Compound & Space group & System & Functional & Remark & Result & expt. \\
\hline
hcp gold & P6₃/mmc, #194 & started as hcp & PBEsol & doubtful: two programs disagree under PBEsol & phonon-limited basal-plane resistivity at 300 K 2.815 micro-ohm cm; λe-ph 0.206 & Au (Fm-3m): electron–phonon coupling constant 0.13 (femtosecond pump-probe reflectivity); Au (fcc, Fm-3m): resistivity 2.22 μΩ cm \\
ordered W₀.₇₅Mo₀.₂₅N & Pm, #6 & - & r²SCAN & doubtful & electron-phonon resistivity at 300 K 67.3 micro-ohm cm & - \\
Ca₂In₂S₅ & P3̄m1, #164 & +1.6% biaxial strain in the (0001) plane & r2SCAN+D3(BJ) & - & strain energy Es 3.822 meV/atom; mean in-plane stress (negative in compression) 1.503 GPa & - \\
Lu₃Bi₂SbO₆ & C2/m, #12 & - & r2SCAN+D3(BJ)-ATM & - & average volume per atom 17.2 Å3/atom & - \\
TaIrZn & Imm2, #44 & - & PBEsol & - & electronic DOS in a window of about ±0.2 eV centered on the Fermi energy 0.564 states/eV per atom; average Fermi velocity 4.754 10⁵ m/s; shear modulus (VRH average) 80.39 GPa; E_VRH 216.7 GPa; directionally averaged bare plasma frequency 4.979 eV; direction-averaged ρλ 10.59 10⁻¹⁶ Ω m² & - \\
HfNiP & P6̄m2, #187 & - & PBEsol & - & electronic DOS in a window of about ±0.2 eV centered on the Fermi energy 0.551 states/eV per atom; average Fermi velocity 4.303 10⁵ m/s; directionally averaged bare plasma frequency 4.696 eV; intraband plasma frequency ωp (E ∥ ab) 4.538 eV; Drude plasma energy ħω_p along the c axis 4.997 eV; direction-averaged ρλ 10.72 10⁻¹⁶ Ω m² & - \\
Sc3ZnO & Pm-3m & - & r²SCAN & - & average volume per atom 16.4 Å3/atom & - \\
CuNiGe3O8 & Cm & - & PBEsol & - & longitudinal wave velocity of the polycrystalline aggregate 6.587 km/s; transverse sound velocity vt of the polycrystalline aggregate 3.522 km/s; Debye temperature from elastic wave velocities 538.9 K & - \\
ordered Cd₀.₅Zn₀.₅S & P3m1, #156 & -1% biaxial strain in the (0001) plane & r²SCAN & - & strain energy Es 1.737 meV/atom; mean in-plane stress (negative in compression) -1.136 GPa & - \\
KLaSe₂ & P6₃/mmc, #194 & - & PBEsol & without LO-TO splitting & highest optical phonon frequency at Γ 189 cm^-1 & - \\
Sr₂Mn₂OTe₂F₂ & I4/mmm, #139 & -1.5% uniaxial strain along [110], other dimensions held & EV93 & - & largest atomic spin magnetic moment 4.213 μB & - \\
Pd₃NaAg₂O₆ & P2/m, #10 & - & LDA & - & electronic DOS in a window of about ±0.4 eV centered on the Fermi energy 0.420 states/eV per atom & - \\
TaMoIr₂ & Cmmm, #65 & - & r²SCAN & - & unit-cell parameter a 5.597 angstrom; b 7.771 angstrom; c-axis length 2.809 angstrom; ρ_calc 17.98 g/cm³; avg. NN distance rNN 2.776 angstrom & - \\
KRbBi₂S₄ & C2, #5 & - & HSE06 & - & ρ_calc 4.261 g/cm³; avg. NN distance rNN 2.724 angstrom; unit-cell parameter a 8.972 angstrom; b 9.549 angstrom; c-axis length 7.175 angstrom; lattice angle β of the conventional cell 121.7 degrees & - \\
Ag₅Al & P4/mmm, #123 & at 6 GPa & HSE06 & - & lowest zone-centre optic mode frequency (negative when imaginary) 64.80 cm^-1 & - \\
rock-salt InSe & Fm-3m & +0.75% biaxial strain in the (001) plane & TPSS & doubtful: the k-mesh, or the interpolation on it, may be too coarse & average volume per atom 25.8 Å3/atom & - \\
Nb₄InC₂O & P6̄m2, #187 & - & SevenNet-l3i5 (machine-learned potential) & - & stiffness matrix element C44 52.06 GPa; Poisson's ratio νH in the Hill approximation 0.350; longitudinal wave velocity of the polycrystalline aggregate 6.032 km/s; transverse sound velocity vt of the polycrystalline aggregate 2.894 km/s; Debye temperature from elastic wave velocities 401.3 K & - \\
Rb₄Br₂IClF₄ & Amm2, #38 & on the lattice of Cs4Br2IClF4 & r²SCAN & - & avg. NN distance rNN 2.553 angstrom; average of the 5 shortest interatomic distances from the Rb site 2.993 angstrom & - \\
Ag4RhCu & I422 & - & PBEsol & - & ρ_calc 10.25 g/cm³; avg. NN distance rNN 2.600 angstrom; unit-cell parameter a 6.292 angstrom; c-axis length 4.895 angstrom; average of the 15 shortest interatomic distances from the Ag site 3.026 angstrom & - \\
YNi₂Ga & P6₃/mmc, #194 & - & SevenNet-0 (machine-learned potential) & - & average volume per atom 16.4 Å3/atom & - \\
HfSn₃S₄Se₄ & P3m1, #156 & - & r2SCAN+D3(BJ) & - & average volume per atom 24.6 Å3/atom & - \\
Cu₂Hg₂Ga₂TeS₅ & P1, #1 & - & PBEsol & - & lowest zone-centre optic mode frequency (negative when imaginary) 33.74 cm^-1 & - \\
PtRh₃ & Cmmm, #65 & - & LDA & without LO-TO splitting & highest optical phonon frequency at Γ 245 cm^-1 & - \\
ScMnAu₄ & P4/mmm, #123 & - & HSEsol & - & calculated energy gap 0.00 eV & - \\